Simulation summary

Within HSE06-D3(BJ)//r²SCAN+rVV10, the etch step *Ga + *OH + HBr(g) → *Ga-Br + H2O(g) (HBr turning OH into H2O; once the site has reacted with 1 HBr) on bare β-Ga2O3(010) (1.37 nm² cell) (remark: the surface is metastable, as it has a lower form) is found to have a calculated E_gap (thin slab, incl. surface states, before reaction) of 3.03 eV, a HOMO level of the slab before the etch step (E_vac = 0) of -7.35 eV, a vacuum-aligned LUMO level of the starting slab of -4.32 eV, a calculated thin-slab bandgap (transition state, surface states included) of 3.05 eV, a calculated electronic band gap of the thin slab model at the end of the step, including surface states, with any evolved gas removed of 3.00 eV and a highest occupied energy level of the slab relative to vacuum after the reaction step and removal of any gaseous product of -7.47 eV.
Within LAK on r²SCAN geometries, an O atom (bonded to 3 Ga; 2.98 Å from the defect) at an O vacancy (charge 0; the missing O was bonded to 1 In and 2 Ga; nearest metals Ga at 1.7 Å, Ga at 1.8 Å, In at 2.6 Å, In at 3.2 Å and Zn at 3.5 Å) in amorphous In-Ga-Zn-O (In:Ga:Zn = 2:3:1) (remark: such values missed their lab check; a learned potential made the glass) is found to have a ¹⁷O NMR quadrupolar coupling parameter C_Q of 4.12 MHz.
gaseous PtO(OH) (name: hydroxooxoplatinum) was studied in binary-encounter-Bethe (BEB) theory on G0W0 levels//ωB97X-D3(BJ) (remark: not checked against measurements), where its peak total electron-impact ionisation cross-section equals 9.43 Å² and its electron energy at which the ionization cross section peaks equals 86 eV.
Within RPBE on r²SCAN geometries, substitutional Sc on the vanadium site in V2AlC (space group #194) (remark: not checked against measurements) is found to have a defect formation energy of dissolved Sc, chemical potentials fixed by bulk Sc and bulk V of 0.52 eV.
Within r²SCAN+rVV10, the reaction Si-N + HCl → Si-Cl + H-N of one molecule with one Si-N bond in amorphous Hf2Si2O5N2 (at one 1.72 Å bond picked as typical, with the attacked Si bonded to 2 O and 2 N, and the leaving N to 3 Si at angles of 109° and 128° to the bond) (remark: not checked against measurements; a learned potential made the glass; other bonds change too; the search is unsure in glasses with a metal) is found to have a ΔE(free molecule + empty glass → pre-reaction complex) of 1.86 eV.
an Zn atom inserted into amorphous W64B20N16 (largest-void insertion with ionic relaxation, mean of the per-site values) was studied in r2SCAN meta-GGA (remark: not checked against measurements; a learned potential made the glass), where its solution energy referenced to bulk Zn equals 1.04 eV.
Within r²SCAN+rVV10, the etch step (*O)SiF3 + HF(g) + H2O(g) → *OH + H2O(g) + SiF4(g) (HF breaking the last Si-O back bond, with H2O as the proton's relay; once the site has reacted with 2 HF) on SiO2 (amorphous, free surface OH: 1.4 nm⁻²) (Si site, reactant r(Si-F) = 1.56, 1.57, 1.58 Å and r(Si-O) = 1.59 Å, rupture of the 1.59 Å bond, A_cell = 1.45 nm²) (remark: one patch of a glass that a learned potential made; one site of one small amorphous model; the surface is metastable, as it has a lower form) is found to have a final-state length of the newly formed O–H bond of 0.97 Å.
the gas-phase ligand-exchange reaction NbH3F2 + AlH3 → NbH4F + AlH2F was studied in ωB97X-D3(BJ), where its S(products) − S(reactants) at 298 K and 1 bar equals 24.2 J/(mol K) and its change in zero-point energy on reaction equals -1.4 kJ mol⁻¹.
The band of the antisymmetric deformation of CH3 bonded to N (4 modes per cell) at the reacting site before the step SiMe3* → SiMe2* + Me* (earlier: SiMe3(NMe2) dissociates at its bond to NMe2) on adsorbate-free Al(111) (cell area 1.1 nm²) was studied in rev-vdW-DF2 (remark: not checked against measurements), where its infrared band strength per cell for out-of-plane polarisation equals 4.6 km/mol.
Within PBE0-D3(BJ)/SMD//B3LYP-D4, the HCl-induced splitting of the Si–N bond in a water-solvated silicon nitride cluster (Si(NH2)3-N(SiH3)2) (adduct-free direct pathway, 1 M etchant as a preformed complex, 3 added explicit waters) (remark: this method missed its lab check; another of the molecules may react from a side branch more easily; ωB97M-V's Si-N barriers are far below those from measured etch rates) is found to have a Gibbs free energy barrier at 25 °C (largest rise from the reactants or any preceding minimum) of 91.3 kJ mol⁻¹ and a log10 of the Eyring rate constant per bond (s⁻¹) at 25 °C and 1 M preassociated etchant of -3.2.
Within r²SCAN+rVV10, Ta(NtBu)(NEt2)3 adsorbed on bare Ti(0001) (coverage 0.64 per nm², intact) (remark: this method missed its lab check; the slab's magnetism is unchecked; the slab's magnetism is probably much exaggerated; at best metastable, as a reacted form is lower in r2SCAN+rVV10) is found to have an E_slab+ads − E_slab − E_ads,free of -2.29 eV.
the reaction Pt(CH3)2(CO)2* → Pt(CH3)(CO)2* + CH3* on Si-terminated PtSi(011) (axes b < a < c) precovered with 3.8 CH3 per nm² (surface cell area 1.58 nm²) was studied in harmonic transition-state theory on optB88-vdW//rev-vdW-DF2 (remark: the same calculation in rev-vdW-DF2 missed its lab check on clean surfaces' barriers; may be too fast, as any rise to the separated fragments isn't counted), where its decadic logarithm of the forward rate coefficient in s⁻¹ at 200 °C equals 8.2, its decadic logarithm of the forward rate coefficient in s⁻¹ at 300 °C equals 9.0, its decadic logarithm of the forward rate coefficient in s⁻¹ at 400 °C equals 9.5 and its log₁₀ of the reaction probability per gas-surface collision at 300 °C, without blocking by the layer equals 0.0.
Within harmonic transition-state theory on rev-vdW-DF2, the reaction HI* → H* + I* on Ru(0001) precovered with 1.9 (EtCp) per nm² (1.59 nm² cell) (remark: this method missed its lab check on clean surfaces' barriers) is found to have a decadic logarithm of the forward rate coefficient in s⁻¹ at 200 °C of 11.5, a decadic logarithm of the forward rate coefficient in s⁻¹ at 300 °C of 11.7, a decadic logarithm of the forward rate coefficient in s⁻¹ at 400 °C of 11.9 and a log10 kb (s⁻¹ per site, unit coverages) at 300 °C of -8.1.
Within HSE06 (relaxed in HSE06), interstitial O in amorphous In-Ga oxide (In:Ga = 1:1) (at a site where it rests at charge 0 as a peroxide ion, with O bonded to Ga at 2.00 Å, In at 2.16 Å, and O bonded to In at 2.22 Å, In at 2.34 Å, In at 2.53 Å) (remark: a learned potential made the glass; not checked against measurements, and a related check on crystals missed; one site in one model; includes a lasting rearrangement of the glass) is found to have a U_eff of -1.16 eV.
The complex formed by interstitial Li and substitutional Si on the As site in GaAs (charge 0, C3v symmetry, local vibrational mode: the highest of 4, shared by the defect's Si and Li) was studied in RPBE at r²SCAN's lattice, where its harmonic wavenumber for a supercell of 64 lattice sites with single-k-point sampling equals 452 1/cm.
Within DD-PBE0 on HSE06 geometries, Zn on Al's site next to a vacancy of N in wurtzite AlN (space group P63mc) (charge +1, spin 1/2, about Cs symmetry, nucleus: Al with 4 N at 1.88 to 1.91 Å, 2.99 Å from the atom with the most spin, mean of 2 alike) is found to have a ²⁷Al quadrupolar coupling constant of -2.87 MHz and an atomic spin population (Voronoi partitioning) of 0.003 electrons.